{"formula": "Ti(SO4)2", "sg": "R3", "xc": "r²SCAN", "formation energy [eV atom⁻¹]": -1.9}
{"formula": "C28H18N6", "sg": "P-1", "xc": "r²SCAN+rVV10", "formation energy [eV atom⁻¹]": 0.1}
{"formula": "SmCoGe", "sg": "Pnma", "xc": "r²SCAN", "formation energy [eV atom⁻¹]": -0.6}
{"formula": "Fr5H3Br2", "sg": "C2/m", "xc": "r²SCAN+rVV10", "formation energy [eV atom⁻¹]": -0.9}
{"formula": "Ti2TaSi2", "sg": "P4/mbm", "xc": "r²SCAN", "formation energy [eV atom⁻¹]": -0.8}
{"formula": "Ca2Cu3Si5", "sg": "Ibam", "xc": "r²SCAN", "formation energy [eV atom⁻¹]": -0.3}
{"formula": "La2EuS4", "sg": "I-42d", "xc": "r²SCAN", "formation energy [eV atom⁻¹]": -2.5}
{"formula": "Ca4N2HBr", "sg": "R-3m", "xc": "r²SCAN", "formation energy [eV atom⁻¹]": -1.3}
{"formula": "K4HgNp3O12", "sg": "Im-3m", "xc": "r²SCAN", "formation energy [eV atom⁻¹]": -2.6}
{"formula": "La5Ag3", "sg": "P63/mcm", "xc": "r²SCAN", "formation energy [eV atom⁻¹]": -0.2}
{"formula": "La6FeCu2", "sg": "P21/c", "xc": "r²SCAN", "formation energy [eV atom⁻¹]": 0.1}
{"formula": "BaSrCa2Zn", "sg": "P4/mmm", "xc": "r²SCAN", "formation energy [eV atom⁻¹]": 0.0}
{"formula": "TeO2F2", "sg": "P4/mmm", "xc": "r²SCAN+rVV10", "formation energy [eV atom⁻¹]": -1.4}
{"formula": "SrY2Si2S8", "sg": "Cc", "xc": "r²SCAN", "formation energy [eV atom⁻¹]": -1.7}
{"formula": "La2Pd3Sn2", "sg": "C2/m", "xc": "r²SCAN", "formation energy [eV atom⁻¹]": -0.9}
{"formula": "Na6CuF8", "sg": "I4/mmm", "xc": "r²SCAN", "formation energy [eV atom⁻¹]": -2.7}